Computed values

Compound, Space group, System, Method, Remark, Result
ordered Mg0.5Hg0.5S, Pmc21, -, r2SCAN, signs depend on the cell's orientation, piezoelectric constant d15 22.1 pC/N; piezoelectric constant d24 15.4 pC/N; piezoelectric constant d31 6.3 pC/N; piezoelectric constant d32 6.0 pC/N; piezoelectric constant d33 -10.7 pC/N
barium strontium iron oxide (Ba2SrFe2O6), I4/mmm, -, HSE06, -, high-frequency dielectric constant 4.38; refractive index 2.09; optical anisotropy Δn 0.174; reflectivity below the band gap 0.125; electronic part of the polarisability (αel) 20.7 Å³ per formula unit
zinc phosphide (ZnP), P-1, absolute temperature 300 K, r2SCAN, -, cubic-to-harmonic force ratio in percent at classical thermal displacements 21; four-phonon percentage of the total scattering rate of heat-carrying phonons 23; 100 × κC/(κP + κC) 1
nickel palladium silicide (NiPdSi2), P21/m, -, r2SCAN, -, electron–phonon mass-enhancement parameter λ 0.33; relative contribution of the three lowest phonon branches to λ 27 %; superconducting critical temperature Tc 0.00 K; superconducting Tc from anisotropic theory 0.15 K; γ (with electron-phonon mass enhancement) 3.8 mJ/(K² mol of formula units); sum of the spin-up and spin-down DOS at the Fermi energy 0.30 per eV per atom
CuBe2GaTe4, I-42m, at 300 K, r²SCAN+rVV10, -, upper cut-off frequency enclosing 50% of the integrated spectral thermal conductivity κ(ω) for 100 nm grains 65 1/cm; upper cut-off frequency enclosing 90% of the integrated spectral thermal conductivity κ(ω) for 100 nm grains 120 1/cm
TiWO4, P2/m, -, r²SCAN+U, -, average frequency weighted by the Ti partial VDOS 272 1/cm; average frequency weighted by the W partial VDOS 168 1/cm; average frequency weighted by the O partial VDOS 443 1/cm
Ba3WO6, C2/m, holes, r²SCAN + spin-orbit coupling, -, maximum PF/τ at room temperature with a Seebeck coefficient of at least 100 μV/K in magnitude 5.8 ×10¹⁰ W/(m K² s)
CsSbS6, P21/c, -, r²SCAN and r²SCAN+rVV10, -, highest longitudinal-optic (LO) polar mode frequency 487 1/cm
ZrSiTe4, Cmc21, at 600 K, r²SCAN+rVV10, -, cubic-to-harmonic force ratio in percent at classical thermal displacements 25; four-phonon percentage of the total scattering rate of heat-carrying phonons 9; 100 × κC/(κP + κC) 3
chromium vanadium sulfide (CrV2S6), P2/c, absolute temperature 300 K, r²SCAN+rVV10, -, a-axis phonon thermal conductivity κph 3.5 W/(m K); phonon thermal conductivity along b 7.4 W/(m K); phonon thermal conductivity parallel to c 3.9 W/(m K)
tin selenohypodiphosphate (Sn2P2Se6), Pc, -, HSE06, -, high-frequency dielectric constant 8.85; refractive index 2.97; optical anisotropy Δn 0.124; reflectivity below the band gap 0.247; electronic part of the polarisability (αel) 45.2 Å³ per formula unit
Y3O4Cl, Cmcm, -, r2SCAN, -, low-frequency dielectric constant 17